Computed values

An O atom (of a hydroxyl; neighbours Ga at 1.84 Å (which has 4 O), Ga at 1.99 Å (3 O); H at 1.017 Å; 1.02 Å from the defect) at interstitial H (charge -1; as a hydroxyl; nearest metals Ga at 2.4 Å, Ga at 2.4 Å, Zn at 2.5 Å, In at 3.1 Å and In at 3.2 Å) in amorphous InGaZnO4 (cooled at 3 K/ps) was studied in r²SCAN ΔSCF (remark: a learned potential made the glass; metals trap two of the electrons, and in HSE06 such forms are almost never as stable as charge +1; includes a lasting rearrangement of the glass; without the cell's charged background, about 0.2 eV higher per unit of positive charge), where its core-level O 1s binding-energy shift (relative to its element's mean in the defect-free film) equals 0.96 eV.